| compound | space group | system | functional | remark | result |
|---|---|---|---|---|---|
| CuCo2O2S2 | Imma | -0.5% uniaxial strain along [001] | DFT-PBEsol | - | E(ε) − E(0) 0.106 meV atom⁻¹; uniaxial tensile stress (negative in compression) -0.518 GPa |
| KBaI3 | Pnma | - | DFT-r2SCAN | - | CBM effective mass 0.35 m₀ |
| SrMgSe2 | R-3m | +1.5% biaxial strain in the (0001) plane, other dimensions held | DFT-PBEsol | without LO-TO splitting | top zone-centre optical mode 244 cm-1 |
| B4Al2P5As | Pmm2, No. 25 | - | DFT-PBEsol | doubtful | Debye temperature ΘD from the average sound velocity 709.9 K |